Simulation summary

β-PbO2 / HSE / formation energy: -0.7 eV per atom [measured: formation enthalpy -65 kcal/mol (291 K)]
SnCu3P7 (#11) / r²SCAN / formation energy: -0.2 eV per atom